{"compound": "Zn2SnSiO6", "space_group": "R3", "system": "-1.2% biaxial strain in the (0001) plane", "method": "rigid-ion Morse (force field)", "E_strained − E_unstrained [meV atom⁻¹]": 4.000, "average in-plane stress (tensile positive) [GPa]": -5.407}
{"compound": "α-PbO2", "system": "+2% biaxial strain in the (100) plane, other dimensions held", "method": "LDA", "remark": "doubtful: it relaxed to a cell whose proportions differ from the given one's by over 8%", "E_strained − E_unstrained [meV atom⁻¹]": 5.596, "average in-plane stress (tensile positive) [GPa]": 3.151}
{"compound": "ordered LiTa0.5Nb0.5O3", "space_group": "#5", "system": "-2% uniaxial strain along [010]", "method": "MACE-MPA-0+D3(BJ) (machine-learned potential)", "E_strained − E_unstrained [meV atom⁻¹]": 2.367, "uniaxial stress σ (positive in tension) [GPa]": -3.139}
{"compound": "Zn2PBr", "system": "2D sheet, +1.5% uniaxial strain along a shortest lattice vector, other dimensions held", "method": "PET-OMAD-S (machine-learned potential)", "E_strained − E_unstrained [meV atom⁻¹]": 1.463, "uniaxial stress as force per unit width (positive for tension) [N/m]": 0.934}
{"compound": "ordered Ge1.5Si1.5N4", "space_group": "#5", "system": "+1.6% biaxial strain in the (001) plane, other dimensions held", "method": "SevenNet-0 (machine-learned potential)", "E_strained − E_unstrained [meV atom⁻¹]": 8.774, "average in-plane stress (tensile positive) [GPa]": 8.000}
{"compound": "NiCu", "space_group": "#141", "system": "+2.25% biaxial strain in the (001) plane, other dimensions held", "method": "MACE-MPA-0 (machine-learned potential)", "E_strained − E_unstrained [meV atom⁻¹]": 11.19, "average in-plane stress (tensile positive) [GPa]": 6.652}
{"compound": "ordered Sn0.5Ge0.5", "space_group": "#160", "system": "-0.8% biaxial strain in the (0001) plane", "method": "MACE-MPA-0 (machine-learned potential)", "E_strained − E_unstrained [meV atom⁻¹]": 0.917, "average in-plane stress (tensile positive) [GPa]": -0.640}
{"compound": "MoSSe", "system": "2D sheet, +2% biaxial strain in its plane", "method": "PBE", "E_strained − E_unstrained [meV atom⁻¹]": 10.53, "average in-plane stress (tensile positive) [N/m]": 2.765}